{"compound": "Ba₃TiO₅", "space_group": "I4/mcm, No. 140", "system": "-1% (110) biaxial strain", "method": "PET-OMAD-S+D3(BJ) (machine-learned potential)", "volume [Å³/atom]": 17}
{"compound": "WMoRu₅Ir", "space_group": "Amm2, No. 38", "method": "DFT (r2SCAN)", "volume [Å³/atom]": 14}
{"compound": "ordered Sn₀.₅Ge₀.₅", "space_group": "F-43m, No. 216", "method": "DFT (r2SCAN)", "volume [Å³/atom]": 29}
{"compound": "FeCo₃", "space_group": "Pmmm, No. 47", "system": "+2% strain applied along the [010] axis", "method": "EAM (force field)", "volume [Å³/atom]": 11}